DFT results

Calculations on a (11-20) slab of hexagonal MoRuN2 in P63/mmc (film 7.2 angstroms in thickness) with PBE yield a surface energy of 1.63 J/m².
Calculations on an ultrathin sheet of graphite (C) in P63/mmc (3 layers thick) with rVV10 yield a mean distance to the nearest neighbour of 1.426 Å, a height between the outermost atoms of 6.830 Å and a mean spacing of the layers of 3.415 Å.
With PBE, we obtain for the point defect Sb_Se in tetragonal ordered Mg0.5Hg0.5Se in P-4m2 (1 in every 16 substituted) a substitution energy of 2.25 eV.
With PBE, we obtain for hexagonal ordered Sc2In0.5Ga0.5 in P-6m2 a lowest optical phonon at the zone centre (negative if imaginary) of 78.88 cm⁻¹.
Calculations on MoSi2-type AlAu2 with PBE yield a density of states within about 0.4 eV of the Fermi level of 0.280 states/eV per atom.
With PBE, we obtain for the point defect O_N in hexagonal TaN in P63/mmc (1 in every 18 substituted) a substitution energy of -0.38 eV.
With MACE-MPA-0 (machine-learned potential), we obtain for cubic ordered Mn3Al0.5Ga0.5C in Fm-3m a formation energy of -0.22 eV per atom.
Calculations on the (100) surface of ZrO2 in Pca21 (10.5 Å film) with HSE06@PBE yield an electron affinity of 3.07 eV. In experiments on ZrO2 (phase not stated), the electron affinity is 2.5 eV.
Calculations on Cs4ZnHgCl8 in Pm with PET-OMat-S (machine-learned potential) yield a shear modulus (Hill average) of 2.88 GPa, a Young's modulus (Hill average) of 7.55 GPa, a highest zone-centre vibration of the computed cell of 270.6 cm⁻¹, an energy of mixing from Cs2HgCl4 and Cs2ZnCl4 in the P21 structure of 1.490 meV/atom, a Poisson's ratio (Hill average) of 0.309 and a longitudinal speed of sound in a polycrystal of 1.779 km/s.
Calculations on monoclinic Y3In2AlGa2N8 in Cm with PBE yield a hole mass (harmonic mean over directions) of 1.190 m_e.
Calculations on the (11-20) surface of Zn2SSe in P3m1 (7.8 Å film) with LDA yield an electron affinity of 3.88 eV.
With SCAN, we obtain for the point defect P_Se in a sheet of NbSSe (25% P substitution) (remark: doubtful) a work function of 6.19 eV.
With r2SCAN, we obtain for the point defect P_C (site 2 of 2) in monoclinic TaNbC in Cm (11.1% P substitution) a lattice constant a of 5.482 Å, a lattice constant b of 9.494 Å, a lattice constant c of 4.977 Å, a mean distance from the doped site to its 6 nearest neighbours of 2.368 Å and a change in volume per atom of 3.272 %.
Calculations on the (100) surface of TiNiSi2 in Pmn21 (7.6 Å film) with WC yield a calculated band gap of 0.00 eV.
With PBEsol, we obtain for tetragonal Sr2HfRuO6 in I4/m a density of states within about 0.4 eV of the Fermi level of 0.299 states/eV per atom, a spin polarisation near the Fermi level of -60.65 % and a largest spin moment on one atom of 1.381 μB.
Calculations on trigonal VSe2 in P-3m1 with PBE+D3(BJ) yield a density of states within about 0.4 eV of the Fermi level of 0.637 states/eV per atom, a spin polarisation near the Fermi level of 2.69 % and a largest spin moment on one atom of 0.451 μB.
Calculations on rhombohedral InSbSe3 in R3m with LDA yield a hole mass (harmonic mean over directions) of 0.346 m_e.
Calculations on W substituting for Ta (site 3 of 3) in Ta3SbO10 in Pm (1 in 6) with PBEsol yield a lattice constant a of 5.266 Å, a lattice constant b of 3.597 Å, a lattice constant c of 12.49 Å, a mean distance from the doped site to its 5 nearest neighbours of 1.860 Å and a change in volume per atom of 1.746 %.
With PBE, we obtain for the (010) surface of Na2SeO4 in Fddd (12.9 Å film) a surface energy of 0.33 J/m².
Calculations on a (110) slab of cubic ordered Mg0.5Cd0.5Ag in Fm-3m (film 9.3 angstroms in thickness) with r2SCAN (remark: doubtful) yield a density of states within about 0.2 eV of the Fermi level of 0.353 states/eV per atom.
Calculations on cubic Cs2SiF6 in Fm-3m with r2SCAN yield an electron effective mass of 0.52 electron masses.
Calculations on monoclinic Al6AsP5 in Cm with PBEsol yield a density of 2.599 g/cm³, a mean distance to the nearest neighbour of 2.374 Å, a lattice constant a of 6.741 Å, a lattice constant b of 11.68 Å, a lattice constant c of 6.741 Å and a β of the conventional cell of 109.5 °.
With HSE06@PBE, we obtain for monoclinic TaNbO5 in P21/m a calculated smallest direct gap of 4.833 eV.
Calculations on a neutral O interstitial in HfTiSe4 in P-3m1 (24-atom cell) with r2SCAN+D3(BJ) yield a density of states within about 0.4 eV of the Fermi level of 0.244 states/eV per atom.